| Crystal | Symmetry | System | Theory | Result |
|---|---|---|---|---|
| Pt2Ni3 | C2/m | (001) surface, 12.6 Å film | PBE | work function 4.78 eV |
| cubic disilver oxide(111) surface | Pn$\bar{3}$m | 8.1 Å thick film | LDA | EA 5.00 eV |